a-InGaZnO (In:Ga:Zn = 2:1:1), Zn atom (bonded to 5 O; to 4 O without the defect; 3.60 Å from the defect) at an O vacancy holding one H (charge -1; as H on metal; the missing O was bonded to 3 In and 1 Zn; nearest metals In at 2.0 Å, In at 2.1 Å, Zn at 2.3 Å, In at 2.5 Å and Zn at 3.3 Å)
functional: r2SCAN meta-GGA
remark: not checked against measurements; a learned potential made the glass; it may ionize in a larger cell; metals trap two of the electrons, and in HSE06 such forms are almost never as stable as charge +1; includes a lasting rearrangement of the glass; without the cell's charged background, about 0.2 eV higher per unit of positive charge; with the core hole its sign may differ
initial-state Zn 1s binding-energy shift (relative to its element's mean in the defect-free film): -0.01 eV
initial-state Zn 1s binding-energy shift (relative to the same atom without the defect): -0.18 eV

H-transfer step from adsorbed RuO<sub>3</sub>(OH) to the Ru(10-15) surface, RuO<sub>3</sub>(OH)* → RuO<sub>4</sub>* + H*
functional: r²SCAN+rVV10//rev-vdW-DF2
remark: this method puts whole depositions too far uphill
reaction energy (each species adsorbed separately): -0.13 eV